Simulation summary

amorphous InGaZnO4, O atom (bonded to 2 In, 1 Ga and 1 Zn; 3.13 Å from the defect) at an O vacancy (charge 0; the missing O was bonded to 1 In, 1 Ga and 1 Zn; nearest metals Zn at 1.6 Å, Ga at 1.9 Å, In at 1.9 Å, Ga at 2.6 Å and Ga at 3.0 Å) by r²SCAN (remark: not checked against measurements; a learned potential made the glass; with the core hole its sign may differ) → O 1s XPS binding energy shift (initial-state approximation) referenced to the mean of all O sites in the defect-free film -0.01 eV, initial-state chemical shift of the O 1s XPS binding energy from the same atom's defect-free value -0.03 eV